Calculated properties

* CdTe (cadmium telluride) (F-43m, cubic), Sn substituting for Cd at the Te core of a 30° Shockley partial, b = (1/6)⟨112⟩, line along ⟨110⟩, gliding on (111), most stable core structure found, 18.5 Å of dislocation line per defect: r2SCAN nearest-neighbor distance of Sn at the dislocation core, charge state +2 2.77 Å, net atomic charge of Sn at the dislocation core from Löwdin population analysis, charge state +2 0.42 e, core-centre distance of the minimum-energy site, charge +2 0.8 Å, Voronoi excess volume, before segregation, of its most favourable core site at charge +2 -3.2 %
* Ti (titanium) (P6₃/mmc, hexagonal), tin on the titanium site at the prism-plane a-type edge dislocation, 1/3⟨11-20⟩(1-100) slip system, line direction ξ = [0001], 1 defect per 9.2 Å of line length: PBEsol shortest interatomic distance to Sn at the core 2.76 Å, Löwdin charge on Sn at the dislocation core -0.77 e, separation between the most favourable binding site and the centre of the dislocation core 5.2 Å, excess Voronoi cell volume at its preferred segregation site in the solute-free core 4.0 %